First-principles data

Formula; Case; Functional; Remark; Result
In₂O₃ (amorphous); "O atom (bonded to 3 In; to 4 In without the defect; 3.36 Å from the defect) at an O vacancy (charge 0; the missing O was bonded to 4 In; nearest metals In at 1.8 Å, In at 2.0 Å, In at 2.6 Å, In at 3.0 Å and In at 3.7 Å)"; LAK on r2SCAN geometries; "such values missed their lab check; a learned potential made the glass; it may ionize in a larger cell"; oxygen-17 quadrupolar coupling C_Q 3.00 MHz
CCCC* dissociation into CCC* and C* on the Ni/Si-terminated NiSi(111) surface; -; RPBE//rev-vdW-DF2; "not checked against measurements; the surface itself rearranges"; reaction energy with each species adsorbed separately 0.00 eV